Simulation summary

## MoNbTi (Imma)
SevenNet-0 (machine-learned potential) results
enthalpy of formation: 0.01 eV atom⁻¹

## Ga2In2AsSb3 (Cm), pressurized to 3 GPa
PBEsol results
lowest optical phonon frequency at Γ (imaginary shown as negative): 30.36 cm-1

## BiRb4AsSb4 (Fmm2)
TPSSh results
theoretical minimum direct band gap: 0.632 eV

## LaAuTe2 (Pnnm)
evGW0@r²SCAN results
theoretical bandgap: 1.98 eV

## Mg3CaH4N4 (P2)
PBEsol results
volume per atom: 10.4 Å³/atom

## Ga4InAs5 (I-4)
PBEsol results
remark: doubtful: the gap is so narrow that the bands may be inverted
CBM effective mass: 0.01 mₑ

## K2VMnF6 (Fm-3m)
LAK results
theoretical bandgap: 1.79 eV

## Al2Ga3N4P (Cm)
r²SCAN results
unit-cell parameter a: 10.86 Å
b: 3.286 Å
lattice parameter c: 8.046 Å
calculated density: 4.691 g/cm^3
average nearest-neighbor distance: 1.967 Å
β angle of the conventional unit cell: 120.3 °

## zinc orthosilicate-III (Pnma), +4.5% shear, axes [001] and [010]
rigid-ion Morse (force field) results
lowest optical phonon frequency at Γ (imaginary shown as negative): 68.60 cm-1

## AlGa2HgBa (I-4m2)
HSE06 results
elastic modulus C33: 97.61 GPa
elastic modulus C44: 44.37 GPa
VRH Poisson's ratio: 0.209
v_L (polycrystal): 3.761 km s⁻¹
transverse wave speed c_T in a polycrystalline solid: 2.280 km s⁻¹
Debye temperature from elastic wave velocities: 261.0 K

## NiPt2Ir (Pmmm)
r²SCAN results
electronic DOS in a window of about ±0.2 eV centered on the Fermi energy: 1.303 states/eV per atom
average band velocity magnitude at E_F: 2.942 10⁵ m/s
spin polarization near E_F: -10.30 %
maximum local spin moment: 0.818 μ_B

## Pt3NiTi4Ge4 (P-43m)
r²SCAN results
calculated density: 9.226 g/cm^3
average nearest-neighbor distance: 2.495 Å
unit-cell parameter a: 5.874 Å
mean Pt–neighbor distance (8 nearest neighbors): 2.569 Å
mean Ni–neighbor distance (8 nearest neighbors): 2.470 Å

## Zr2PtSi2 (Immm)
SevenNet-0 (machine-learned potential) results
remark: without LO-TO splitting
highest-frequency Γ mode without LO–TO splitting: 432 cm-1

## SnHf2Mg (P4/mmm)
LDA results
enthalpy of formation: -0.23 eV atom⁻¹

## Mg3Hg2Se5 (I-4m2)
PET-MAD-S 1.6 (machine-learned potential) results
lowest optical phonon frequency at Γ (imaginary shown as negative): 22.45 cm-1

## CdS (P63mc)
HSE06 results
theoretical bandgap: 2.11 eV
experiment: CdS (phase not stated): band gap 2.42 eV (direct, bulk)

## SnSi3Ge3C (Cm)
optB86b-vdW results
remark: doubtful: it includes the strain energy of another functional's geometry
energy of mixing ΔE_mix (reference states: SnSi6C and SnGe6C, both in space group Cm): 29.81 meV per atom

## Ba2Zn (Amm2), on the lattice of Ba2Au
r²SCAN results
electronic DOS in a window of about ±0.2 eV centered on the Fermi energy: 0.956 states/eV per atom
average band velocity magnitude at E_F: 2.733 10⁵ m/s
Drude ħω_p (rms average over x, y and z): 2.250 eV
directionally averaged resistivity–mean free path product: 32.38 10⁻¹⁶ Ω m²

## MgZn3Hg2S5Se (Cm)
PBEsol results
CBM effective mass: 0.10 mₑ

## Ir3Mn (P2/m)
optB88-vdW results
remark: doubtful: it includes the strain energy of another functional's geometry
enthalpy of formation: -0.12 eV atom⁻¹

## TiTa2Ru (Immm)
r²SCAN+rVV10 results
volume per atom: 16.2 Å³/atom

## SnB2TiS6 (R-3), biaxially strained by -0.5% in the (0001) plane
HSE06 results
unit-cell parameter a: 5.950 Å
lattice parameter c: 19.75 Å
calculated density: 3.131 g/cm^3
average nearest-neighbor distance: 1.979 Å
smallest first-neighbour distance of sulfur: 1.810 Å
longest S bond length in the first coordination shell: 1.810 Å

## HgNb3 (Pm-3n)
HSE06 results
volume per atom: 18.2 Å³/atom

## Ba2CuO4 (I4/mmm)
vdW-DF3-opt2 results
volume per atom: 14.9 Å³/atom

## PtPd5Ge3 (Amm2)
HISS results
electronic DOS in a window of about ±0.4 eV centered on the Fermi energy: 0.165 states/eV per atom
energy of mixing ΔE_mix (reference states: Pt2Ge and Pd2Ge, both in space group P-62m): -21.57 meV per atom

## HfAuCu4 (F-43m), at 2 GPa
optB86b-vdW results
volume per atom: 13.6 Å³/atom

## Pb2SiO4 (dilead silicate) (I4/mmm)
MACE-MPA-0 (machine-learned potential) results
remark: doubtful: the cell is unstable against strain in DFT
elastic modulus C44: 6.81 GPa
VRH Poisson's ratio: 0.352

## AlCuAu2 (P4/mmm)
LDA (VWN) results
electronic DOS in a window of about ±0.2 eV centered on the Fermi energy: 0.269 states/eV per atom
average band velocity magnitude at E_F: 11.00 10⁵ m/s

## BaSr4S5 (I4/mmm)
r²SCAN results
lowest optical phonon frequency at Γ (imaginary shown as negative): 48.08 cm-1
average high-frequency dielectric constant: 4.298
isotropically averaged refractive index n(λ → ∞): 2.073
Δn (n_e − n_o): -0.002

## 2H-vanadium(IV) sulfide
r²SCAN+rVV10 results
total magnetic moment per atom: 0.32 μB per atom

## Ag2IrMg6 (P-3m1)
PET-OMAD-S (machine-learned potential) results
Voigt–Reuss–Hill shear modulus: 18.14 GPa
isotropic Young's modulus in the Voigt–Reuss–Hill (VRH) scheme: 49.36 GPa
elastic modulus C11: 119.2 GPa
elastic modulus C12: 50.94 GPa
elastic modulus C13: 20.79 GPa
elastic modulus C33: 111.0 GPa

## W2TaS2Se4 (P3m1)
HSE06 results
remark: doubtful: it includes the strain energy of another functional's geometry
enthalpy of formation: -0.56 eV atom⁻¹